First-principles data

ZrTa3C4 (space group Pm-3m), neutral Ta vacancy, supercell size: 32 atoms
functional: PBEsol
mean density of states in a window of roughly ±0.4 eV centred on E_F: 0.260 states/eV per atom